Calculated properties

According to DFT (PBE), orthorhombic Rh4FeLa (Cmmm) has a ΔHf of -0.28 eV atom⁻¹.
At the r2SCAN+rVV10 level, hexagonal NbCsSe3 (P63mc) shows a ΔHf of -1.16 eV atom⁻¹.
At the r2SCAN+U level, monoclinic V3Fe7O16 (Cm) shows a ΔHf of -1.90 eV atom⁻¹.
According to DFT (r2SCAN), ScRhSi (Pnma) has a ΔHf of -1.17 eV atom⁻¹.
At the DFT (PBEsol) level, rhombohedral Ag2MgNd (R-3m) shows a ΔHf of -0.28 eV atom⁻¹.
At the hybrid DFT (HSE06) level, rhombohedral InAsF6 (R-3m) shows a ΔHf of -2.19 eV atom⁻¹.
At the DFT (PBE) level, rhombohedral MgTiB2O6 (R-3) shows a ΔHf of -2.67 eV atom⁻¹.
At the DFT (r2SCAN) level, orthorhombic sodium hydroxide (NaOH) (Cmcm) shows a ΔHf of -1.44 eV atom⁻¹. When NaOH (Cmcm) is measured, the formation enthalpy is -427 kJ/mol, or -1.48 eV/atom (298 K).
According to DFT (r2SCAN), GdCoAl (R-3m) has a ΔHf of -0.30 eV atom⁻¹.
At the DFT (r2SCAN) level, hexagonal Al3Ni2Sc (P6/mmm) shows a ΔHf of -0.65 eV atom⁻¹.
According to DFT (PBE), tetragonal cesium platinide (Cs2Pt) (P42/mnm) has a ΔHf of 0.02 eV atom⁻¹.
At the r2SCANh level, LiAs5O12 (P21/m) shows a ΔHf of -1.33 eV atom⁻¹.
At the DFT (r2SCAN) level, cubic silver bismuth selenide (AgBiSe2) (Fd-3m) shows a ΔHf of -0.32 eV atom⁻¹. In experiments on AgBiSe2 (P-3m1), the formation enthalpy is -94.1 kJ/mol (298 K, EMF).
According to r2SCAN+U, monoclinic Mo18O49 (P2/m) has a ΔHf of -1.91 eV atom⁻¹.
According to DFT (r2SCAN), orthorhombic GaAgPd2 (Cmcm) has a ΔHf of -0.44 eV atom⁻¹.
According to DFT (PBE), hexagonal PtPdSi (P-62m) has a ΔHf of -0.71 eV atom⁻¹.